Calculations on the CoPt₂(001) surface (#63) (3.8 Å thin film) with PBEsol+SOC yield a calculated band gap of 0.00 eV. Calculations on the Co₂PtNi₈(001) surface (#12) (10.7 Å thin film) with hybrid DFT (HSE06) yield a calculated band gap of 0.00 eV. Calculations on the Ti₈C₂N(001) surface (#12) (13.4 Å thin film) with PBEsol+DMFT yield a calculated band gap of 0.00 eV. Calculations on Cu₂ZnIn₂SeS₄ (#8) with r2SCAN0 yield a calculated band gap of 1.75 eV. With HISS, we obtain for SrReSi (P4/nmm) a calculated band gap of 0.00 eV. Calculations on a (112̄0) slab of YScAu₂Ga₂ (t ≈ 9 Å, outermost Au atoms replaced with Cu) with HISS+SOC yield a calculated band gap of 0.00 eV. Calculations on Ag₂SiTe₃ (#36) with hybrid DFT (HSE06) yield a calculated band gap of 1.32 eV. Calculations on the Mg₂YGa₄(100) surface (#15) (8.1 Å thin film) with HISS yield a calculated band gap of 0.00 eV.